clean W(110) surface, HfCl4 adsorbed on a full inhibitor layer of 1-hexyne (bound by BuCCH → C6H9* + ½ H2; 5.4 per nm²), less one molecule per cell,, lateral cell area: 1.48 nm² by r2SCAN+rVV10 => shortest distance from the molecule's Hf to an inhibitor's H 3.44 Å, precursor Hf height above the top non-hydrogen atom of the undisturbed layer 2.1 Å, sum of the Bader net atomic charges over the adsorbed molecule 0.01 e